Computed values

## monoclinic Co5Li2O10 (C2/m, no. 12), (001) face
RPBE results
remark: relaxed again to a volume 10% larger than its try's
RPBE ΔE_ads(*O): 3.40 eV